At the PET-MAD-S 1.6 (machine-learned potential) level, Pt₃PdGe₂Si₂ (Pm) shows a shear modulus (VRH average) of 57.84 GPa, a VRH-averaged elastic modulus E of 154.0 GPa, a Γ-point frequency of the computational cell's topmost phonon branch of 360.2 cm^-1 and an alloy formation enthalpy from the Pmc21 parent compounds Pt₂GeSi and Pd₂GeSi of -5.489 meV per atom. At the PET-OMAD-S (machine-learned potential) level, SnSi₃CGe₃ (Cm) shows a shear modulus (VRH average) of 50.85 GPa, a VRH-averaged elastic modulus E of 128.1 GPa, a ν_VRH of 0.259, an empirically estimated Vickers hardness of 7.678 GPa, a longitudinal wave velocity of the polycrystalline aggregate of 5.791 km s⁻¹ and a shear sound speed (polycrystalline) of 3.301 km s⁻¹. At the PBEsol+D3(BJ) level, Sr₂F₃Cl (R3m) shows a shear modulus (VRH average) of 19.70 GPa, a VRH-averaged elastic modulus E of 52.19 GPa, a c11 of 88.04 GPa, a c12 of 35.36 GPa and a c13 of 31.31 GPa. According to MACE-MPA-0+D3(BJ) (machine-learned potential), Ga₃AlInN₅ (P2/m) has a shear modulus (VRH average) of 116.3 GPa, a VRH-averaged elastic modulus E of 296.4 GPa, a Γ-point frequency of the computational cell's topmost phonon branch of 646.1 cm^-1, an alloy formation enthalpy from the R3̄m parent compounds InAl₄N₅ and InGa₄N₅ of 12.73 meV per atom, a ν_VRH of 0.274 and a longitudinal wave velocity of the polycrystalline aggregate of 7.252 km s⁻¹. According to SevenNet-l3i5 (machine-learned potential), Cs₆O₂ICl (P6̄m2) has a shear modulus (VRH average) of 3.35 GPa, a VRH-averaged elastic modulus E of 9.29 GPa, a Γ-point frequency of the computational cell's topmost phonon branch of 247.0 cm^-1 and a ν_VRH of 0.389. At the SevenNet-0 (machine-learned potential) level, YLa (P6̄m2) shows a shear modulus (VRH average) of 4.74 GPa, a VRH-averaged elastic modulus E of 13.53 GPa, a c11 of 37.13 GPa, a c12 of 28.09 GPa, a c13 of 28.27 GPa and a c33 of 36.11 GPa. At the DFT-PBE level, AlGaNP (R3m) shows a shear modulus (VRH average) of 50.77 GPa, a VRH-averaged elastic modulus E of 130.4 GPa, a c11 of 160.4 GPa, a c12 of 68.25 GPa, a c13 of 52.86 GPa and a c33 of 248.4 GPa. At the SevenNet-l3i5 (machine-learned potential) level, Sc6In2CN (Fm-3m) shows a shear modulus (VRH average) of 55.18 GPa, a VRH-averaged elastic modulus E of 138.3 GPa, a Γ-point frequency of the computational cell's topmost phonon branch of 453.3 cm^-1 and an alloy formation enthalpy from the Pm3̄m parent compounds Sc₃InN and Sc₃InC of 2.433 meV per atom. At the PET-OMAD-S (machine-learned potential) level, Pb₂SSe (C2/m) shows a shear modulus (VRH average) of 23.60 GPa, a VRH-averaged elastic modulus E of 61.20 GPa, a ν_VRH of 0.296, a longitudinal wave velocity of the polycrystalline aggregate of 3.180 km s⁻¹, a shear sound speed (polycrystalline) of 1.711 km s⁻¹ and an elastic-constant Debye temperature TD of 189.4 K. At the SevenNet-l3i5 (machine-learned potential) level, Ga4Al3InSb8 (R3m) shows a shear modulus (VRH average) of 16.88 GPa, a VRH-averaged elastic modulus E of 43.53 GPa, a c11 of 58.53 GPa, a c12 of 22.75 GPa, a c13 of 20.96 GPa and a c33 of 63.99 GPa. At the MACE-MPA-0 (machine-learned potential) level, SnSi5C6 (Cm) shows a shear modulus (VRH average) of 130.5 GPa, a VRH-averaged elastic modulus E of 318.6 GPa, a ν_VRH of 0.220 and an empirically estimated Vickers hardness of 19.71 GPa. According to DFT (r2SCAN), diamond-cubic Ge (Fd-3m) has a shear modulus (VRH average) of 55.10 GPa, a VRH-averaged elastic modulus E of 131.3 GPa, a c11 of 125.8 GPa, a c12 of 43.50 GPa, a c44 of 67.02 GPa and a ν_VRH of 0.192. As measured, it has a shear modulus of 54.5 GPa (isotropic aggregate from single-crystal data), a Young's modulus of 131.7 GPa (298 K), a C11 of 126 GPa (diamond, 300 K), a C12 of 48.26 GPa (diamond, single crystal, 298 K), a C44 of 68 GPa (cubic) and a Poisson's ratio of 0.278 (diamond cubic, 125 to 375 K). According to PET-OMat-S (machine-learned potential), MgCaGe (F4̄3m) has a shear modulus (VRH average) of 24.68 GPa, a VRH-averaged elastic modulus E of 60.17 GPa, a c11 of 82.72 GPa, a c12 of 12.13 GPa, a c44 of 19.37 GPa and a ν_VRH of 0.219. According to PET-OMat-S+D3(BJ) (machine-learned potential), Mo₂WSi₆ (C222) has a shear modulus (VRH average) of 148.3 GPa, a VRH-averaged elastic modulus E of 364.3 GPa, a ν_VRH of 0.228, a longitudinal wave velocity of the polycrystalline aggregate of 7.413 km s⁻¹, a shear sound speed (polycrystalline) of 4.400 km s⁻¹ and an elastic-constant Debye temperature TD of 615.2 K. According to SevenNet-l3i5 (machine-learned potential), Al₂GaInO₆ (R3) has a shear modulus (VRH average) of 98.63 GPa, a VRH-averaged elastic modulus E of 252.8 GPa, a c11 of 367.5 GPa, a c12 of 155.2 GPa, a c13 of 100.7 GPa and a c33 of 306.8 GPa. At the PET-OMat-S (machine-learned potential) level, HfMoZrTiO8 (P2) shows a shear modulus (VRH average) of 42.06 GPa, a VRH-averaged elastic modulus E of 116.5 GPa, a Γ-point frequency of the computational cell's topmost phonon branch of 749.3 cm^-1, an alloy formation enthalpy from the C222 parent compounds Hf₂ZrTiO₈ and Mo₂ZrTiO₈ of 6.450 meV per atom, a ν_VRH of 0.385 and a longitudinal wave velocity of the polycrystalline aggregate of 6.369 km s⁻¹. At the GFN1-xTB (tight binding) level, In6N5As (R3) shows a shear modulus (VRH average) of 22.39 GPa, a VRH-averaged elastic modulus E of 60.49 GPa, a c11 of 101.3 GPa, a c12 of 53.89 GPa, a c13 of 47.75 GPa and a c33 of 106.0 GPa. At the PBE+D3(BJ) level, In4P3Sb (I-42m) shows a shear modulus (VRH average) of 27.31 GPa, a VRH-averaged elastic modulus E of 70.76 GPa, a c11 of 81.69 GPa, a c12 of 45.64 GPa, a c13 of 45.76 GPa and a c33 of 80.89 GPa. According to MACE-MPA-0+D3(BJ) (machine-learned potential), CsRb3As4O8 (Pm) has a shear modulus (VRH average) of 9.58 GPa, a VRH-averaged elastic modulus E of 25.09 GPa, a Γ-point frequency of the computational cell's topmost phonon branch of 802.1 cm^-1, an alloy formation enthalpy from the Pbcm parent compounds RbAsO₂ and CsAsO₂ of 5.706 meV per atom, a ν_VRH of 0.310 and a longitudinal wave velocity of the polycrystalline aggregate of 2.890 km s⁻¹. At the DFT (LDA) level, Hg₃CdS₂Te₂ (Cmm2) shows a shear modulus (VRH average) of 12.84 GPa, a VRH-averaged elastic modulus E of 35.68 GPa, a Γ-point frequency of the computational cell's topmost phonon branch of 255.1 cm^-1, a ν_VRH of 0.390, a longitudinal wave velocity of the polycrystalline aggregate of 3.100 km s⁻¹ and a shear sound speed (polycrystalline) of 1.317 km s⁻¹. At the PET-OMat-S (machine-learned potential) level, IrHfSi₂ (Pmn2₁) shows a shear modulus (VRH average) of 53.89 GPa and a VRH-averaged elastic modulus E of 146.6 GPa. According to PET-OMAD-S (machine-learned potential), WVGe₂Si₂ (P4/mmm) has a shear modulus (VRH average) of 137.4 GPa, a VRH-averaged elastic modulus E of 328.8 GPa, a c11 of 303.1 GPa, a c12 of 122.7 GPa, a c13 of 95.56 GPa and a c33 of 393.9 GPa. At the PET-OMat-S+D3(BJ) (machine-learned potential) level, Cd2Al3GaSe8 (C2) shows a shear modulus (VRH average) of 20.66 GPa, a VRH-averaged elastic modulus E of 52.56 GPa, a Γ-point frequency of the computational cell's topmost phonon branch of 386.6 cm^-1, an alloy formation enthalpy from the I4̄ parent compounds CdGa₂Se₄ and CdAl₂Se₄ of -0.041 meV per atom, a ν_VRH of 0.272 and a longitudinal wave velocity of the polycrystalline aggregate of 3.743 km s⁻¹. According to DFT-PBEsol, AlGa₅N₃As₃ (Pm) has a shear modulus (VRH average) of 51.40 GPa, a VRH-averaged elastic modulus E of 132.8 GPa, a Γ-point frequency of the computational cell's topmost phonon branch of 552.1 cm^-1, a ν_VRH of 0.292, an empirically estimated Vickers hardness of 7.761 GPa and a longitudinal wave velocity of the polycrystalline aggregate of 5.655 km s⁻¹. At the SevenNet-l3i5 (machine-learned potential) level, AlGa₃In₂N₆ (Cm) shows a shear modulus (VRH average) of 76.95 GPa and a VRH-averaged elastic modulus E of 198.4 GPa. At the PET-OMAD-S (machine-learned potential) level, Ga₃In₂YN₆ (P31m) shows a shear modulus (VRH average) of 50.72 GPa, a VRH-averaged elastic modulus E of 135.9 GPa, a Γ-point frequency of the computational cell's topmost phonon branch of 641.2 cm^-1, an alloy formation enthalpy from the P3m1 parent compounds InGaN₂ and YGaN₂ of -1.314 meV per atom and a ν_VRH of 0.339. At the MACE-MPA-0+D3(BJ) (machine-learned potential) level, Mg2Cd6Se4Te3S (Cm) shows a shear modulus (VRH average) of 12.67 GPa, a VRH-averaged elastic modulus E of 34.63 GPa, a Γ-point frequency of the computational cell's topmost phonon branch of 313.4 cm^-1, an alloy formation enthalpy from the Pm parent compounds MgCd₃Se₂Te₂ and MgCd₃Se₂S₂ of 5.426 meV per atom, a ν_VRH of 0.366 and a longitudinal wave velocity of the polycrystalline aggregate of 3.463 km s⁻¹. According to PET-OMAD-S (machine-learned potential), PbAl₂CaSi (P3m1) has a shear modulus (VRH average) of 16.14 GPa, a VRH-averaged elastic modulus E of 43.58 GPa, a c11 of 78.50 GPa, a c12 of 45.05 GPa, a c13 of 32.47 GPa and a c33 of 64.63 GPa. At the MACE-MPA-0 (machine-learned potential) level, Ta2SiC (P4/mmm) shows a shear modulus (VRH average) of 107.0 GPa, a VRH-averaged elastic modulus E of 274.9 GPa, an alloy formation enthalpy from the Fm3̄m parent compounds TaC and TaSi of 362.2 meV per atom, a ν_VRH of 0.284, a longitudinal wave velocity of the polycrystalline aggregate of 5.392 km s⁻¹ and a shear sound speed (polycrystalline) of 2.961 km s⁻¹. At the PET-OMat-S (machine-learned potential) level, PtNi₂Ti₂Si (P2₁/m) shows a shear modulus (VRH average) of 46.97 GPa, a VRH-averaged elastic modulus E of 129.0 GPa, a Γ-point frequency of the computational cell's topmost phonon branch of 408.4 cm^-1, a ν_VRH of 0.374, a longitudinal wave velocity of the polycrystalline aggregate of 5.201 km s⁻¹ and a shear sound speed (polycrystalline) of 2.336 km s⁻¹. At the MACE-MPA-0 (machine-learned potential) level, Mg9ZnCd2O12 (C2/m) shows a shear modulus (VRH average) of 83.18 GPa, a VRH-averaged elastic modulus E of 209.7 GPa, a Γ-point frequency of the computational cell's topmost phonon branch of 571.8 cm^-1 and an alloy formation enthalpy from the R3̄m parent compounds Mg₃ZnO₄ and Mg₃CdO₄ of 9.552 meV per atom. According to MACE-MPA-0 (machine-learned potential), InAlO3 (R32) has a shear modulus (VRH average) of 86.39 GPa, a VRH-averaged elastic modulus E of 224.4 GPa, a c11 of 331.7 GPa, a c12 of 156.4 GPa, a c13 of 109.3 GPa and a c33 of 277.4 GPa.